Calculated properties

C22H24N2O6 (space group P-1) by r2SCAN+rVV10 → n-type DOS effective mass 5.3 mₑ, conduction band effective density of states Nc at 300 K 3.1e+20 per cm³, CB1–CB2 separation 1.55 eV, valence-band hole effective mass 2.3 mₑ, hole DOS mass mdh 2.4 mₑ, Nv at 300 K 9.6e+19 per cm³
AuBi2Sb2 (space group C2/m) by r2SCAN+rVV10 (remark: metallic, and in good metals electrons carry most of the heat) → K/G 2.65, longitudinal elastic wave velocity (vl) 2.94 km s⁻¹, transverse elastic wave velocity vt 1.47 km s⁻¹, average elastic wave velocity vm 1.65 km s⁻¹, Debye temperature (ΘD) 162 K, minimum lattice contribution to the thermal conductivity 0.36 W m⁻¹ K⁻¹
TaVAl2 (space group I4/mmm) by r²SCAN → mean Bader atomic volume of tantalum 21.5 Å3, mean Bader atomic volume of vanadium 12.7 Å3, mean Bader atomic volume of aluminum 13.6 Å3
Bi3ScO7 (space group C222_1) by r²SCAN → electronic density of states at the Fermi level N(EF) 0.066 per eV per atom
ordered CdTe0.25Se0.75 (space group Pmm2) by r2SCAN+rVV10 → Bader partial charge averaged over Cd sites 0.76 e, Bader partial charge averaged over Te sites -0.61 e, Bader partial charge averaged over Se sites -0.81 e
W8Mn (space group I4/mmm) by r2SCAN+SOC → orbital moment μL of Mn for spins parallel to the c axis 0.122 μ_B, orbital magnetic moment of manganese with spins along [110] 0.112 μ_B
Ag4Zn15Al (space group P4/mmm) by r²SCAN → nearest-neighbour bond length d(Ag–Zn) 2.74 Å, nearest-neighbour bond length d(Zn–Al) 2.74 Å, first-neighbor distance r(Zn–Zn) 2.74 Å
La2PdCu3Al4 (space group P-4m2) by r²SCAN → 3d orbital population per Cu atom (occupied states) 9.7, copper 3d band centre (filled states only, Fermi level at zero) -3.35 eV, 3p orbital population per Al atom (occupied states) 2.3, aluminum 3p band centre (filled states only, Fermi level at zero) -2.53 eV